DFT results

Crystal; Symmetry; System; Method; Remark; Result
Rb2LiCrBr6; P-3m1, No. 164; Ba on the Rb site, site fraction 1/6; r2SCANh; -; "calculated largest energy gap near the Fermi level 2.273 eV; calculated E_LUMO − E_HOMO 0.337 eV; total magnetic moment per cell 10 Bohr magnetons; highest spin moment of any atom 3.276 Bohr magnetons"
GaAlS3; -; neutral S vacancy (next to 2 Al and 1 Ga) in a sheet, calculated in a cell of 20 atoms; HSE06; -; "calculated largest energy gap near the Fermi level 2.563 eV; calculated E_LUMO − E_HOMO 2.563 eV"
WPtNi; I4mm, No. 107; -; MACE-MPA-0 (machine-learned potential); -; "elastic modulus C44 116.4 GPa; ν (Hill average) 0.333; aggregate compressional wave velocity V_P 4.607 km s⁻¹; S-wave velocity of the polycrystalline material 2.304 km s⁻¹; elastic-constant Debye temperature T_D 318.6 K"
cubic perovskite BaNbO3; Pm-3m; Al substituting for Nb, 1 in 7; HSE06; -; density of states N(E) averaged over approximately E_F ± 0.4 eV 0.157 states/eV per atom
ZrRu2Si2; I4/mmm, No. 139; -; r²SCAN; -; compression modulus 202 GPa
(110)-oriented Sc3NiZn2 surface; P4/mmm, No. 123; 6.8 Å slab; LDA; -; density of states N(E) averaged over approximately E_F ± 0.2 eV 1.098 states/eV per atom
YbZnPb; P63mc; (10-10) surface, 8.1 Å film; HSE06; -; density of states N(E) averaged over approximately E_F ± 0.2 eV 0.534 states/eV per atom
In3GaSe3S; Pm; sheet, 2 layers; LDA; doubtful; ionisation energy 5.7 eV
(110)-oriented Sr4CaO5 surface; I4/m, No. 87; 5.6 Å slab; HSE06; -; calculated direct gap E_g,dir 3.035 eV
RbCo3O6; -; slab model of the (010) surface, ~13 Å thick, indexed on the ordered crystal's axes, outermost Co replaced by Rh; N12; -; work function φ 4.6 eV
Mg13Mn; C2/m; (110) surface, 14.2 Å film; LDA; "not the ground state; doubtful: it includes the strain energy of another functional's geometry"; γ_surf 0.9 J/m^2
BeCdSe2; P-4m2; neutral Be vacancy, 32-atom cell, from the pure elements; MACE-MPA-0 (machine-learned potential); -; formation energy E_f 1.6 eV
Pb2HgSnTe3Se; Pm; -; r²SCAN; -; ΔE_f -0.4 eV/atom
ZrMoN2; P31m, No. 157; -; PBEsol; without LO-TO splitting; highest optical phonon frequency at Γ 678 1/cm
La2CuZn4Ga3; P-4m2; -; SCAN+rVV10; -; density of states N(E) averaged over approximately E_F ± 0.4 eV 0.436 states/eV per atom
La8Rh3Co; R-3m, No. 166; Zr on the La site (next to 3 Rh), site fraction 1/16; r2SCAN-L; doubtful: it includes the strain energy of another functional's geometry; energy of substitution 0.8 eV
Ir2Rh; I41/amd; (001) surface, 22.9 Å film; LDA; doubtful: it includes the strain energy of another functional's geometry; γ_surf 3.3 J/m^2
Mn3Cu4Ge2; -; slab model of the (10-10) surface, ≈12-Å-thick layer, indices in the ordered crystal's lattice basis; HSE06; -; calculated band gap 0.0 eV
Cd2SSe; Pmmn; (100) surface, 3.9 Å film; r2SCAN+D3(BJ)-ATM; -; γ_surf 0.6 J/m^2
LaPdSn; P31m, No. 157; neutral Pd-on-Sn antisite defect, calculated in a cell of 27 atoms; TM; -; density of states N(E) averaged over approximately E_F ± 0.4 eV 0.508 states/eV per atom
AlB2-type YB2; -; K on the Y site, site fraction 1/8; LDA; -; density of states N(E) averaged over approximately E_F ± 0.4 eV 0.380 states/eV per atom
Ga2Te3Se2; C2/m, No. 12; -; r2SCAN+D3(BJ); -; compression modulus 20 GPa
(100)-oriented GaAlP2 surface; C2/m, No. 12; 19.3 Å slab; r²SCAN; -; electron affinity (EA) 3.9 eV
(10-10)-oriented Y3NiSn5 surface; P-62m, No. 189; 6.6 Å slab; r²SCAN; -; "⟨d_NN⟩ 2.812 angstrom; film thickness measured between the outermost atomic centers 4.670 angstrom; shortest interatomic distance 2.733 angstrom"
(11-20)-oriented rhombohedral SrUO4 surface; -; 5.8 Å slab; HSE06; -; "⟨d_NN⟩ 2.103 angstrom; film thickness measured between the outermost atomic centers 4.230 angstrom; shortest interatomic distance 1.907 angstrom"
PtAgF6; P-31c, No. 163; neutral Pt vacancy, calculated in a cell of 48 atoms; r2SCAN+SOC; -; density of states N(E) averaged over approximately E_F ± 0.4 eV 0.460 states/eV per atom
NiAs-type TiSe; P63/mmc; Ca substituting for Ti, 1 in 18; r²SCAN; -; density of states N(E) averaged over approximately E_F ± 0.4 eV 0.745 states/eV per atom
Hf3Nb4C2N5; Cm, No. 8; neutral Hf vacancy (site 2 of 3), 42-atom simulation cell, with respect to the elemental phases; PET-MAD-S 1.6 (machine-learned potential); -; formation energy E_f 3.1 eV
CaRh4P3; P4/mmm, No. 123; neutral P-on-Ca antisite defect, calculated in a cell of 32 atoms; HISS; -; density of states N(E) averaged over approximately E_F ± 0.4 eV 0.260 states/eV per atom
BaLa2FeS5; I4/mcm, No. 140; neutral Ba vacancy, 36-atom simulation cell, with respect to the elemental phases; vdW-DF2; doubtful: it includes the strain energy of another functional's geometry; formation energy E_f 5.3 eV
TiWPt2Si4; P2/m, No. 10; -; HSE06; -; density of states N(E) averaged over approximately E_F ± 0.4 eV 0.295 states/eV per atom
Pt10GeSi4; P-1, No. 2; Ga on the Si site (site 2 of 2), site fraction 1/8; MACE-MPA-0 (machine-learned potential); doubtful; energy of substitution 0.5 eV